DD-r2SCANH with spin-orbit coupling predicts that chalcopyrite GaSb0.5As0.5 has an excess of the least direct gap over the band gap by DD-r2SCANH of 0.00 eV.